| Crystal | Case | Theory | Remark | Result |
|---|---|---|---|---|
| amorphous Al2O3 with 7.2 OH per nm² | reaction [C6H5FN]* + MoCl5 → Cl* + [C6H5FN]MoCl4 at a full inhibitor layer of FC6H4NH2 (bound by FC6H4NH2 + OH* → C6H5NF* + H2O; 3.6 per nm²), 1.11 nm² cell, gas at 10 Pa | transition-state theory on optB88-vdW//r2SCAN+rVV10 | not checked against measurements; from a constrained structure, not a true saddle; one patch of a glass that a learned potential made; the constraint may raise the top; the slab has a lower form; with estimated vibrations | log10 of the reaction probability at 400 °C -11.0 |
| clean (100) surface of TiN | reaction Ru(EtCp)(NC4H4) → C11H12NRu* + H* (by C-H scission, on the surface's metal atoms; Ru(EtCp)(NC4H4) = (ethylcyclopentadienyl)(pyrrolyl)ruthenium) at a full inhibitor layer of aniline (bound by aniline → C6H6N* + ½ H2; 4.5 per nm²), A = 1.78 nm², P = 10 Pa | transition-state theory on r2SCAN+rVV10 | not checked against measurements; from a constrained structure, not a true saddle; the inhibitors move aside, over an unknown barrier; with estimated vibrations | log10 of the reaction probability at 250 °C -44.2 |
| methylated amorphous SiO2 (a model of SiOCH), with 2.8 Si-CH3 and 1.4 OH per nm², carrying the product of O-H* + Ru(EtCp)(NC4H4) → O-Ru(EtCp)* + pyrrole | reaction Ru(EtCp)* + H2 → RuH* + EtCpH, 1.45 nm² cell, gas at 10 Pa | transition-state theory on ωB97M-V//r2SCAN+rVV10 | not checked against measurements; from a constrained structure, not a true saddle; one patch of a glass that a learned potential made; the reference surface relaxed to a lower form; the slab may have a lower form; with estimated vibrations | log10 of the reaction probability at 250 °C -25.7 |
| model native oxide of W: a-WO₃, 4.1 OH nm⁻² | reaction Ru(PhEt)(Et-chd) → Ru(PhEt)* + Et-chd (Ru(PhEt)(Et-chd) = (1-ethyl-1,4-cyclohexadiene)(ethylbenzene)ruthenium), A = 1.46 nm², P = 10 Pa | transition-state theory on r2SCAN+rVV10 | this method missed its lab check on sticking probabilities; a lower path may exist; an upper limit; from a constrained structure, not a true saddle; one patch of a glass that a learned potential made; with estimated vibrations | log10 of the reaction probability at 250 °C -5.0 |
| bare Co(0001) surface | reaction C4H7O* + H2 → butanal + H* at a full inhibitor layer of butanal (bound by butanal → C4H7O* + ½ H2; 6.1 per nm²), A = 1.47 nm², P = 10 Pa | transition-state theory on rev-vdW-DF2//r2SCAN+rVV10 | r2SCAN+rVV10 missed its lab check on layers' densities and losses; a higher saddle may lie on the way; an upper limit; the reference surface relaxed to a lower form; the surface rearranged as it relaxed | log10 of the reaction probability at 250 °C -3.8 |
| OH-terminated amorphous InGaZnO₄ (6.9 OH nm⁻²) | reaction O-H* + MoOCl4 → O-MoOCl3* + HCl, A = 1.16 nm², P = 10 Pa | transition-state theory on HSE06-D3(BJ)//r2SCAN+rVV10 | r2SCAN+rVV10 missed its lab check on sticking probabilities; a higher saddle may lie on the way; an unconfirmed saddle; from a constrained structure, not a true saddle; one patch of a glass that a learned potential made; the slab has a lower form; with estimated vibrations | log10 of the reaction probability at 250 °C 0.0 |
| bare Pt(111) surface | reaction Ru(acac)2(CO)2 → C12H13O6Ru* + H* (by C-H scission; Ru(acac)2(CO)2 = bis(acetylacetonato)dicarbonylruthenium), A = 1.67 nm², P = 10 Pa | transition-state theory on optB88-vdW//r2SCAN+rVV10 | r2SCAN+rVV10 missed its lab check on sticking probabilities; its electronic state is in doubt | log10 of the reaction probability at 250 °C 0.0 |
| pristine cubic TaN(100), distorted | reaction MoO2(acac)2 → C10H13MoO6* + H* (by C-H scission, on the surface's metal atoms; MoO2(acac)2 = bis(acetylacetonato)dioxomolybdenum), A = 1.54 nm², P = 10 Pa | transition-state theory on rev-vdW-DF2//r2SCAN+rVV10 | this method missed its lab check on sticking probabilities; a structure isn't fully relaxed; crowded by its periodic images; its electronic state is in doubt; other bonds change too; the ideal slab's distortion is peculiar to this cell | log10 of the reaction probability at 250 °C 0.0 |
| bare Ru(0001) surface | reaction [C4H9S]* + AlEt3 → Et* + [C4H9S]AlEt2 (AlEt3 = triethylaluminium) at a full inhibitor layer of butanethiol (bound by BuSH → C4H9S* + ½ H2; 5.7 per nm²), less one molecule per cell,, A = 1.57 nm², P = 10 Pa | transition-state theory on optB88-vdW//r2SCAN+rVV10 | not checked against measurements; no saddle was found; the products lie above the transition state; with estimated vibrations | log10 of the reaction probability at 250 °C -12.5 |
| bare Mo(110) surface | reaction MoCl5 → MoCl5* (between the inhibitors) at a full inhibitor layer of hexanethiol (bound by HexSH → C6H13S* + ½ H2; 5.9 per nm²), less one molecule per cell,, A = 1.54 nm², P = 10 Pa | transition-state theory on rev-vdW-DF2//r2SCAN+rVV10 | not checked against measurements; from a constrained structure, not a true saddle; the inhibitors move aside, over an unknown barrier; the reference layer relaxed to a lower form; the top may be a constrained point on the way into the layer; with estimated vibrations | log10 of the reaction probability at 400 °C -1.1 |
| bare W(110) surface | reaction Hf(MeCp)2Me2 → C14H19Hf* + H* (by C-H scission; Hf(MeCp)2Me2 = dimethylbis(methylcyclopentadienyl)hafnium) at a full inhibitor layer of acetic acid (bound by AcOH → C2H3O2* + ½ H2; 7.4 per nm²), less one molecule per cell,, A = 1.48 nm², P = 10 Pa | transition-state theory on optB88-vdW//r2SCAN+rVV10 | not checked against measurements; with estimated vibrations | log10 of the reaction probability at 250 °C -24.3 |
| amorphous MoO3 with 4.1 OH per nm² (a model of molybdenum's native oxide), carrying the product of Ru(cymene)(chd) → Ru(cymene)* + chd | reaction Ru(cymene)* + H2 → Ru(H2)* + cymene, 1.46 nm² cell, gas at 10 Pa | transition-state theory on r2SCAN+rVV10 | not checked against measurements; a lower path may exist; from a constrained structure, not a true saddle; one patch of a glass that a learned potential made; the precursor's own reaction is doubtful; with estimated vibrations | log10 of the reaction probability at 250 °C -11.3 |